## Si(001)-(2×1):H surface (termination intact outside the sites involved), band of the Si-Si stretch of SiH3 bonded to Si (mixed with the motion of the slab's own bonds; one mode per cell) at the reacting site after the step Si2H6(g) → SiH3* + SiH3* (at the two atoms of one dimer (bare Si and bare Ge)), cell area 2.4 nm²
DFT-PBEsol results
remark: not checked against measurements; the product may have lower forms
per-cell infrared absorption intensity for light polarized normal to the surface: 0.1 km/mol

## α-cristobalite SiO2(101) with 4.9 single silanols per nm², band of the bend of CH bonded to two C and Hf (the highest in wavenumber of 5 such; 2 modes per cell) at the reacting site after the step O-H* + Hf(MeCp)2Me(OMe) → O-Hf(MeCp)2(OMe)* + CH4, 1.6 nm² cell
DFT-PBEsol results
remark: not checked against measurements; the product may have lower forms; rough, from few k-points
IR band intensity per simulation cell (sum over both field directions parallel to the surface): 3.8 km/mol